DFT results

crystal	symmetry	theory	elastic constant (C11) [GPa]	elastic constant (C12) [GPa]	elastic constant (C13) [GPa]	elastic constant (C22) [GPa]	elastic constant (C23) [GPa]	elastic constant (C33) [GPa]
Ba₂TaN₃	Cmcm	r2SCAN	124	69.1	51.1	117	40.0	143